DFT results

TiMoN [P4/nmm, tetragonal]
functional: PET-MAD-S 1.6 (machine-learned potential)
volume: 11.7 Å³/atom